Computed values

MoVS3Se [Pmm2], neutral S vacancy (Vac_{S}) (site 2 of 3), 24-atom cell, from the pure elements by vdW-DF2 (remark: doubtful: it includes the strain energy of another functional's geometry) → formation energy 2.2 eV
LuBiO4 [C2/c], neutral Lu vacancy, 24-atom cell, from the pure elements by r²SCAN → formation energy 15.2 eV
Rb3NbSeTe3 [R3m], neutral Nb vacancy (V_{Nb}), 32-atom cell, from the pure elements by GGA-PBEsol → formation energy 2.5 eV
Sr2AgGe2 [C2/m], neutral C interstitial (C_{i}), 30-atom cell, from the pure elements by HSE (remark: doubtful: it includes the strain energy of another functional's geometry) → formation energy 2.2 eV
CsGeBrI2 [P1], neutral Cs vacancy (V_{Cs}), 30-atom cell, from the pure elements by GGA-PBEsol (remark: doubtful) → formation energy 3.5 eV
Pt9CuSn2 [P4/mmm], neutral Cu-on-Pt antisite defect (Cu_{Pt}) (site 3 of 4), 24-atom cell, from the pure elements by SevenNet-0 (machine-learned potential) → formation energy 0.2 eV
TaW2Mo4 [I4mm], neutral Ta-on-W antisite defect (Ta_{W}) (8-fold site), 35-atom cell, from the pure elements by rev-vdW-DF2 (remark: doubtful: it includes the strain energy of another functional's geometry) → formation energy -0.5 eV
Al3P2Sb [Imm2], neutral Sb-on-P antisite defect (Sb_{P}), 54-atom cell, from the pure elements by AM05 (remark: doubtful: it includes the strain energy of another functional's geometry) → formation energy 1.2 eV
ScGaAlN3 [Cmc21], neutral Sc vacancy, 24-atom cell, from the pure elements by MACE-MPA-0 (machine-learned potential) → formation energy 7.9 eV
VPd14Ga [P4/mmm], neutral vanadium-on-Pd antisite defect (site 5 of 5), 32-atom cell, from the pure elements by r2SCAN+rVV10 (remark: doubtful: it includes the strain energy of another functional's geometry) → formation energy -0.9 eV
TiSi3TaC5 [P3m1], neutral C vacancy (V_{C}) (site 1 of 5), 40-atom cell, from the pure elements by r²SCAN → formation energy 1.3 eV
Sr3In8Sn3 [C2/m], neutral Sn vacancy (V_{Sn}) (12-fold site), 28-atom cell, from the pure elements by HSE (remark: doubtful: it includes the strain energy of another functional's geometry) → formation energy 0.3 eV
Pd7In3 [C2/m], neutral Pd-on-In antisite defect (Pd_{In}) (next to 12 Pd), 30-atom cell, Pd-rich by vdW-DF-C09 (remark: doubtful: it includes the strain energy of another functional's geometry) → formation energy 0.2 eV
Ba3Zr2TaO9 [P-3m1], neutral Ba-on-Zr antisite defect (Ba_{Zr}), 30-atom cell, from the pure elements by SCAN+rVV10 (remark: doubtful: it includes the strain energy of another functional's geometry) → formation energy 2.8 eV
Cu6TaVTe8 [P-4m2], neutral Ta-on-Te antisite defect (Ta_{Te}) (next to 3 Cu and 1 Ta), 32-atom cell, from the pure elements by GGA-PBEsol → formation energy 5.2 eV
AcOBr [P4/nmm], neutral Br vacancy, 24-atom cell, from the pure elements by HSE (remark: doubtful: it includes the strain energy of another functional's geometry) → formation energy 4.0 eV
Y6NiSb2 [P-62m], neutral interstitial Y (Y_{i}), 27-atom cell, from the pure elements by MACE-MPA-0 (machine-learned potential) → formation energy 2.2 eV
BaCaAu2Sb2 [P-3m1], neutral Ca vacancy (V_{Ca}), 24-atom cell, from the pure elements by DFT-LDA (remark: doubtful: it includes the strain energy of another functional's geometry) → formation energy 3.6 eV
InGa2AlSe4 [P3m1], neutral Ga-on-In antisite (next to 1 Ga and 3 Se), 48-atom cell, from the pure elements by PET-OMat-S+D3(BJ) (machine-learned potential) → formation energy -0.3 eV
RuNiCu8Al2 [P3m1], neutral Al vacancy (next to 8 Cu), 36-atom cell, from the pure elements by r²SCAN (remark: doubtful) → formation energy 1.5 eV
Zn3SSeTe [Pm], neutral Se vacancy (site 1 of 2), 24-atom cell, from the pure elements by HSE → formation energy 3.7 eV
CaLa2Ru [C2/m], neutral H interstitial, 24-atom cell, from the pure elements by r²SCAN → formation energy -0.8 eV
LaZnSi [P6_3/mmc], neutral interstitial Zn (Zn_{i}), 24-atom cell, from the pure elements by r²SCAN → formation energy 1.3 eV
Ca2MgCu2 [P-3m1], neutral H interstitial (H_{i}), 30-atom cell, from the pure elements by optB88-vdW (remark: doubtful: it includes the strain energy of another functional's geometry) → formation energy -0.6 eV